With r²SCAN, we obtain for ZnBeGeSiN4 (#82) a bulk modulus of 210 GPa. Calculations on Ba6SrYb2Al6O18 (#166) with r²SCAN yield a bulk modulus of 102 GPa. With r²SCAN, we obtain for the (2 0 -1) facet of BaLaY3Si3O13 (#4) an ionization potential of 5.25 eV. With HSE06+D3, we obtain for Zn2SnGeP4 (#82) a formation energy of -0.24 eV per atom.